Simulation summary

Ba3W2O9 (R-3m, no. 166), V(Ba), direct coordinates 0 0 0.21, Wyckoff symbol 6c by HSE06 (remark: By its imaginary polar vibration the perfect crystal would distort at 0 K, and these numbers are for the undistorted form) → transition level above valence band (+2/+1) 1.09 eV, transition level below conduction band (+2/+1) 3.04 eV
sulvanite-type Cu3VTe4, Mg(Cu) by r2SCAN+rVV10 with HSE06 band edges (remark: further charges may be stable) → transition level above valence band (0/-1) 0.69 eV, transition level below conduction band (0/-1) 0.41 eV
Zr2Pt2GaBi (I-42d, no. 122), V(Zr) by HSE06 → transition level above valence band (-2/-3) 0.56 eV, transition level below conduction band (-2/-3) 0.68 eV, transition level above valence band (-3/-4) 0.74 eV, transition level below conduction band (-3/-4) 0.51 eV
ekanite (Ca2ThSi8O20), Nb(Th) by r2SCAN with HSE06 band edges → transition level above valence band (+1/0) 3.13 eV, transition level below conduction band (+1/0) 3.66 eV, transition level above valence band (0/-1) 5.57 eV, transition level below conduction band (0/-1) 1.22 eV
rhombohedral YOF (R-3m, no. 166), W(i) by r2SCAN with HSE06 band edges (remark: further charges may be stable) → transition level above valence band (+6/+4) 1.59 eV, transition level below conduction band (+6/+4) 5.05 eV, transition level above valence band (+4/+3) 2.34 eV, transition level below conduction band (+4/+3) 4.30 eV, transition level above valence band (+3/+2) 2.61 eV, transition level below conduction band (+3/+2) 4.04 eV
beta-SbO2, C(O), on the 8f position with (x, y, z) = (0.19, 0.45, 0.68) by r2SCAN with HSE06 band edges → transition level above valence band (+4/+3) 0.46 eV, transition level above valence band (+3/+2) 0.55 eV
ferroelectric orthorhombic HfO2, Gd(Hf) by r2SCAN with HSE06 band edges (remark: 4f levels left out) → transition level above valence band (0/-1) 0.85 eV, transition level below conduction band (0/-1) 5.23 eV
Ca3Al2As4 (C2/c, no. 15), H(i) by r2SCAN with HSE06 band edges → transition level above valence band (+1/-1) 0.36 eV, transition level below conduction band (+1/-1) 1.37 eV
CuInTe2 (I-42d), F on Te's site by HSE06 → transition level above valence band (+1/-1) 0.72 eV, transition level below conduction band (+1/-1) 0.31 eV
rhombohedral perovskite LaAlO3, N(O)-Ca(La) by PBE0 (remark: Ca_La–N_O(+6) may not be converged; Ca_La–N_O(+5) may not be converged) → transition level above valence band (+6/+5) 0.40 eV
anti-CdCl2-type Cs2O, Cu(i) by r2SCAN+rVV10 with HSE06 band edges → transition level above valence band (+3/+2) 0.02 eV
HoTaO4 (C2/c), Co on Ta's site by r2SCAN with HSE06 band edges (remark: 4f levels left out) → transition level above valence band (+2/0) 1.05 eV, transition level below conduction band (+2/0) 4.66 eV
Mg3TeO6 (R-3, no. 148), O(i) by r2SCAN with HSE06 band edges → transition level above valence band (+2/+1) 0.59 eV
MgB2C2 (Cmce, no. 64), H(i) by DD-RSH-CAM → transition level above valence band (+1/-1) 1.31 eV, transition level below conduction band (+1/-1) 0.67 eV
Sr2GeO4 (Fddd, no. 70), V(Ge) by HSE06 → transition level above valence band (+3/+2) 0.07 eV, transition level above valence band (+2/+1) 1.50 eV
SbO(AsO4) (P212121, no. 19), W(Sb) by r2SCAN with HSE06 band edges (remark: further charges may be stable) → transition level above valence band (+1/0) 3.06 eV, transition level below conduction band (+1/0) 0.91 eV